compound; symmetry; theory; remark; ΔEf [eV/atom]; lab value
Al2SiSe; I-42d; DFT (PBEsol); -; -0.26; -
Mg2Zn5O7; R-3m, No. 166; AM05; doubtful: it includes the strain energy of another functional's geometry; -1.65; -
Ti2Mo3; C2/m, No. 12; WC; doubtful: it includes the strain energy of another functional's geometry; -0.09; -
GeSe2; P3_121, No. 152; SevenNet-0 (machine-learned potential); -; -0.22; GeSe2 (phase not stated): formation enthalpy -93.2 kJ/mol (298.15 K)
Hf4MoPd3; P4/mmm, No. 123; PET-OMAD-S (machine-learned potential); -; -0.53; -
ordered InP0.5As0.5; P4/mmm, No. 123; mBEEF; doubtful: it includes the strain energy of another functional's geometry; 0.01; -
Ba2SrSnO; P4/mmm, No. 123; MACE-MPA-0 (machine-learned potential); -; -1.47; -
Ca3Ag2; P4/mbm, No. 127; DFT (PBEsol); -; -0.27; -
Ti4Ru5Al; P4/mmm, No. 123; SevenNet-0 (machine-learned potential); -; -0.81; -
BaCuSeF; P4/nmm; SevenNet-l3i5+D3(BJ) (machine-learned potential); -; -2.06; -
Sr3Ca3HfO8; C2/m, No. 12; DFT-LDA; doubtful: it includes the strain energy of another functional's geometry; -3.35; -
ZnSiSbAs; I2_12_12_1, No. 24; DFT-LDA; -; 0.04; -
LaAg2Zn; R-3m, No. 166; HSE06 hybrid DFT; doubtful: it includes the strain energy of another functional's geometry; -0.25; -
OsRu2Pd4; C2/m; BEEF-vdW; -; 0.17; -
ScHfZn2; P4/mmm, No. 123; optB88-vdW; doubtful: it includes the strain energy of another functional's geometry; -0.26; -
Zr3AlO; Cmcm, No. 63; r2SCAN meta-GGA; -; -1.43; -